DFT results

Q: What does r²SCAN give for WC (space group P-6m2) (WC-type structure, in compression along [10-10], other stresses relaxed)?
A: The strain perpendicular to both the compression axis and [-12-10] at 12% axial shortening is 0.9 % and the strain perpendicular to both the compression axis and [-12-10] at 14% axial shortening is 0.8 %.

Q: What does r²SCAN give for an ordered alloy with Sc substituting for 1 of 16 W atoms in W (space group Im-3m) (neutral W15Sc cell of symmetry Pm-3m, in tension along [100], other stresses relaxed)?
A: The lateral strain normal to both the tensile axis and [010] at 15% elongation is -4.2 %, the lateral strain normal to both the tensile axis and [010] at 17.5% elongation is -5.0 % and the lateral strain normal to both the tensile axis and [010] at 20% elongation is -5.9 %.

Q: What does r²SCAN give for an ordered alloy with Cr substituting for 1 of 16 Ru atoms in Ru (space group P63/mmc) (neutral Ru15Cr cell of symmetry P-6m2, in tension along [0001], other stresses relaxed)?
A: The lateral strain normal to both the tensile axis and [2-1-10] at 1% elongation is -0.2 %, the lateral strain normal to both the tensile axis and [2-1-10] at 2.5% elongation is -0.5 %, the lateral strain normal to both the tensile axis and [2-1-10] at 5% elongation is -0.9 %, the lateral strain normal to both the tensile axis and [2-1-10] at 7.5% elongation is -1.2 %, the lateral strain normal to both the tensile axis and [2-1-10] at 10% elongation is -1.6 % and the lateral strain normal to both the tensile axis and [2-1-10] at 12.5% elongation is -2.0 %.

Task: estimate the r²SCAN result for an ordered alloy with Se substituting for 1 of 16 Cu atoms in Cu (space group Fm-3m) (neutral Cu15Se cell of symmetry Im-3m, in tension along [110], other stresses relaxed).
Answer: lateral strain normal to both the tensile axis and [001] at 8.8% elongation 1.7 %, lateral strain normal to both the tensile axis and [001] at 9.4% elongation 1.9 % and lateral strain normal to both the tensile axis and [001] at 10% elongation 2.1 %

Q: What does r²SCAN give for an ordered alloy with Pb substituting for 1 of 16 Mo atoms in Mo (space group Im-3m) (neutral Mo15Pb cell of symmetry Pm-3m, in tension along [100], other stresses relaxed)?
A: The transverse strain along [010] at 1% tensile strain is -0.3 %, the transverse strain along [010] at 2.5% tensile strain is -0.7 %, the transverse strain along [010] at 5% tensile strain is -1.4 %, the transverse strain along [010] at 7.5% tensile strain is -2.2 %, the transverse strain along [010] at 10% tensile strain is -2.9 % and the transverse strain along [010] at 12.5% tensile strain is -3.8 %.

Task: estimate the r²SCAN result for MgAl2O4 (space group Fd-3m) (spinel structure, in tension along [100], other stresses relaxed).
Answer: transverse strain along [010] at 1% tensile strain -0.4 %, transverse strain along [010] at 2.5% tensile strain -0.9 %, transverse strain along [010] at 5% tensile strain -1.7 %, transverse strain along [010] at 7.5% tensile strain -2.4 %, transverse strain along [010] at 10% tensile strain -3.0 % and transverse strain along [010] at 12.5% tensile strain -3.6 %

Q: What does r²SCAN give for NbC (space group Fm-3m) (in tension along [111], other stresses relaxed)?
A: The lateral strain normal to both the tensile axis and [1-10] at 1% elongation is -0.3 %, the lateral strain normal to both the tensile axis and [1-10] at 2.5% elongation is -0.6 %, the lateral strain normal to both the tensile axis and [1-10] at 5% elongation is -1.1 %, the lateral strain normal to both the tensile axis and [1-10] at 7.5% elongation is -1.7 % and the lateral strain normal to both the tensile axis and [1-10] at 10% elongation is -2.1 %.

Q: What does r²SCAN give for InAs (space group F-43m) (under a constant hydrostatic pressure of 8 GPa, in tension along [111], other stresses relaxed, stress and strain counted from the hydrostatic state)?
A: The transverse strain along [1-10] at 15% tensile strain is -3.8 %, the transverse strain along [1-10] at 17.5% tensile strain is -4.2 %, the transverse strain along [1-10] at 20% tensile strain is -4.6 %, the transverse strain along [1-10] at 22.5% tensile strain is -5.2 %, the transverse strain along [1-10] at 25% tensile strain is -6.2 % and the transverse strain along [1-10] at 27.5% tensile strain is -6.9 %.

Q: What does r²SCAN give for ZrC (space group Fm-3m) (in tension along [111], other stresses relaxed) (remark: past the first instability in r2SCAN)?
A: The lateral strain normal to both the tensile axis and [1-10] at 32.5% elongation is -4.0 %, the lateral strain normal to both the tensile axis and [1-10] at 35% elongation is -4.4 %, the lateral strain normal to both the tensile axis and [1-10] at 37.5% elongation is -4.7 % and the lateral strain normal to both the tensile axis and [1-10] at 40% elongation is -5.4 %.

Task: estimate the r²SCAN result for HfN (space group Fm-3m) (in tension along [111], other stresses relaxed).
Answer: transverse strain along [1-10] at 1% tensile strain -0.3 %, transverse strain along [1-10] at 2.5% tensile strain -0.7 %, transverse strain along [1-10] at 5% tensile strain -1.4 %, transverse strain along [1-10] at 7.5% tensile strain -2.0 %, transverse strain along [1-10] at 10% tensile strain -2.6 % and transverse strain along [1-10] at 12.5% tensile strain -3.0 %

Q: What does r²SCAN give for NbAl3 (space group I4/mmm) (D022 structure, under a constant hydrostatic tension of 2 GPa, in tension along [100], other stresses relaxed, stress and strain counted from the hydrostatic state)?
A: The lateral strain normal to both the tensile axis and [010] at 1% elongation is -0.1 %, the lateral strain normal to both the tensile axis and [010] at 2.5% elongation is -0.2 %, the lateral strain normal to both the tensile axis and [010] at 5% elongation is -0.4 %, the lateral strain normal to both the tensile axis and [010] at 7.5% elongation is -0.4 %, the lateral strain normal to both the tensile axis and [010] at 10% elongation is -0.4 % and the lateral strain normal to both the tensile axis and [010] at 12.5% elongation is -0.3 %.

Task: estimate the r²SCAN result for ZnTe (space group F-43m) (in tension along [110], other stresses relaxed).
Answer: transverse strain along [001] at 15% tensile strain -9.0 %, transverse strain along [001] at 17.5% tensile strain -10.7 %, transverse strain along [001] at 20% tensile strain -12.4 %, transverse strain along [001] at 22.5% tensile strain -14.3 %, transverse strain along [001] at 25% tensile strain -16.0 % and transverse strain along [001] at 27.5% tensile strain -17.6 %

Q: What does r²SCAN give for Ti2AlC (space group P63/mmc) (MAX-phase structure, in tension along [0001], other stresses relaxed)?
A: The transverse strain along [2-1-10] at 1% tensile strain is -0.1 %, the transverse strain along [2-1-10] at 2.5% tensile strain is -0.4 %, the transverse strain along [2-1-10] at 5% tensile strain is -0.6 %, the transverse strain along [2-1-10] at 7.5% tensile strain is -0.9 %, the transverse strain along [2-1-10] at 10% tensile strain is -1.2 % and the transverse strain along [2-1-10] at 12.5% tensile strain is -1.6 %.

Q: What does r²SCAN give for HfC (space group Fm-3m) (in tension along [100], other stresses relaxed) (remark: past the first instability in r2SCAN)?
A: The lateral strain normal to both the tensile axis and [010] at 25% elongation is -2.6 %.

Q: What does r²SCAN give for GaAs (space group F-43m) (under a constant hydrostatic pressure of 8 GPa, in tension along [100], other stresses relaxed, stress and strain counted from the hydrostatic state) (remark: past the first instability in r2SCAN)?
A: The transverse strain along [010] at 25% tensile strain is -6.2 %.